baddeleyite-type hafnia, arsenic atom occupying a hafnium lattice site (AsHf), charge 0, spin 1/2, about C1 symmetry, nucleus: O with 3 Hf at 2.09 to 2.20 Å and 1 As at 2.40 Å, 2.4 Å from the atom with the most spin
functional: DFT-HSE06
remark: this charge is never the stable one
Fermi contact hyperfine coupling a_iso of ¹⁷O: -27.7 MHz
anisotropic ¹⁷O hyperfine coupling constant b (A∥ = a + 2b): -9.80 MHz
eQV_zz/h at the ¹⁷O nucleus: -1.90 MHz
η: 0.16
integrated spin magnetization in the atom's Voronoi volume: 0.063 electrons
s-projected spin magnetization within the atom's PAW sphere: 0.004 electrons

alpha-quartz silicon dioxide, nitrogen–fluorine complex (N(O)–F(i)), charge +1, spin 1/2, about C1 symmetry, nucleus: O with 2 Si at 1.59 to 1.63 Å, 2.64 Å from the atom with the most spin
functional: PBEsol on HSE06 geometries
Fermi contact hyperfine coupling a_iso of ¹⁷O: -3.55 MHz
anisotropic ¹⁷O hyperfine coupling constant b (A∥ = a + 2b): -3.50 MHz
eQV_zz/h at the ¹⁷O nucleus: -4.91 MHz
integrated spin magnetization in the atom's Voronoi volume: 0.020 electrons

α-Al2O3 (space group R-3c), N on O's site next to interstitial H, charge +1, spin 1/2, about C1 symmetry, nucleus: O with 4 Al at 1.87 to 1.99 Å, 2.55 Å from the atom with the most spin
functional: r2SCAN on HSE06 geometries
remark: in a test radical the isotropic part was over 25% off the all-electron value
Fermi contact hyperfine coupling a_iso of ¹⁷O: -21.7 MHz
anisotropic ¹⁷O hyperfine coupling constant b (A∥ = a + 2b): -15.0 MHz

m-zirconium dioxide, arsenic atom occupying a zirconium lattice site (AsZr), charge 0, spin 1/2, about C1 symmetry, nucleus: O with 1 As at 2.15 Å and 3 Zr at 2.18 to 2.33 Å, 2.15 Å from the atom with the most spin
functional: r2SCAN on HSE06 geometries
remark: this charge is never the stable one; in a test radical the isotropic part was over 25% off the all-electron value
Fermi contact hyperfine coupling a_iso of ¹⁷O: -64.0 MHz
anisotropic ¹⁷O hyperfine coupling constant b (A∥ = a + 2b): -27.2 MHz